When MoSi2 [I4/mmm] (stoichiometric crystal) is calculated with r²SCAN + transition-state theory with r²SCAN vibrations (remark: this method missed its lab check on diffusion in compounds; may not be converged with the cell's size; a lower path may exist), the Arrhenius activation energy of the basal-plane mass-transport diffusion coefficient of Si (not the tracer coefficient) at 300 °C is 2.96 eV, the log10 of the mass-transport (not tracer) diffusion coefficient of Si in cm²/s at 100 °C in the basal plane is -40.9, the log10 of the mass-transport (not tracer) diffusion coefficient of Si in cm²/s at 300 °C in the basal plane is -27.0, the log10 of the mass-transport (not tracer) diffusion coefficient of Si in cm²/s at 400 °C in the basal plane is -23.1, the frequency factor D0 for net silicon transport perpendicular to the c axis (not tracer diffusion) is 0.1 cm²/s and the Va of basal-plane D_Si (net-transport diffusivity, not tracer) is 0.90 atomic volumes.